First-principles data

formula & system & theory & remark & result \\
\hline
GaN:Sc (25 cat%), layered hexagonal structure with the layers fixed flat & epitaxially strained to the (0001) plane of the wurtzite phase at 0% biaxial strain, single Ga$_{36}$Sc$_{12}$N$_{48}$ SQS & r²SCAN+rVV10 & the same calculation in HSE06 missed its lab check & calculated E$_{gap}$ (counting any defect levels) 2.44 eV \\
the aqueous cleavage of the Ge-Ge bond of Ge(GeH3)(OH)2-GeH3 (a cluster model of germanium) by water (helped by F⁻) & 3 further explicit waters, etchant at 1 mol/L, direct path with no adduct & LC-ωPBE-D3(BJ)/SMD//B3LYP-D4 & this method missed its lab check & ΔG(separated reactants → reactant complex) at 25 °C 15.1 kJ/mol; relative Gibbs free energy of transition state 1 at 25 °C (Ge–O bond making, Ge–Ge bond breaking and H transfer, separated reactants = 0) 131.2 kJ/mol; Gibbs energy of the first intermediate relative to the separated reactants (with the bond broken and a new group on the center, 25 °C) 123.5 kJ/mol; G(INT2) − G(separated reactants) at 25 °C (bond broken, new group on the center) 131.7 kJ/mol; Gibbs free energy change at 25 °C from the isolated reactants to the third transition state (transfer of hydrogen) 126.6 kJ/mol; ΔG of the product complex vs. separated reactants (25 °C) 3.1 kJ/mol \\
hexafluorobutadiene adsorbed on hydroxylated α-Al2O3(0001), with 15.3 bridging OH per nm² & coverage 0.73 per nm², intact & r²SCAN+rVV10 & - & Bader charge on the adsorbate (net, positive for electron loss) -0.04 e; adsorption-induced vacuum level shift 0.08 eV \\
single gas-phase pair of neutral Hf and Au atoms & lowest electronic state found, head-on collision, vs. center-of-mass energy & scalar-relativistic MP2 & not checked against measurements & r$_{min}$ at 300 eV 0.997 Å \\
polar orthorhombic (Pca21) Hf0.5Zr0.5O2 with Y on 6.25% of the cation sites and compensating vacancies on 1.56% of the O sites & (001) film at +3% biaxial strain, one quasi-random Hf15Zr15Y2O63 cell, single domain, axis 1 the long one and 3 along the polarization as counted from fluorite & DFT (LDA) & not checked against measurements & elastic constant C$_{44}$ 79 GPa; elastic constant C$_{55}$ 62 GPa; elastic constant C$_{66}$ 92 GPa \\
reaction Rh(EtCp)(chd)* + O* → Rh(cyclo[CH2CHCHCHCHCH])(EtCp)* + OH* on Rh(211) & chd: 1,3-cyclohexadiene & harmonic transition-state theory on RPBE//rev-vdW-DF2 & the barrier may be too low, as DFT didn't follow the whole path; a much lower path may exist & 200 °C forward rate constant per site at unit coverages, log10(k/s⁻¹) -2.2; 300 °C forward rate constant per site at unit coverages, log10(k/s⁻¹) 0.5; 400 °C forward rate constant per site at unit coverages, log10(k/s⁻¹) 2.3 \\
Si–O scission in Si(OH)$_3$-OH by HF(aq) & 2 additional explicit water molecules, 1 M etchant, associative mechanism & r²SCAN-D4/SMD//B3LYP-D4 & this method missed its lab check & Gibbs free energy of activation ΔG‡ at 25 °C for the greatest climb from the reactants or any previously reached minimum 56.1 kJ/mol; decadic logarithm of the Eyring–Polanyi rate per bond in s⁻¹ at 25 °C with etchant at 1 mol dm⁻³ 3.0 \\
gaseous GaCl2(OPh) & name: dichloro(phenoxo)gallium & ωB97M-V without VV10//ωB97X-D3(BJ) & not checked against measurements & orientationally averaged static electronic polarizability 18.9 Å³ \\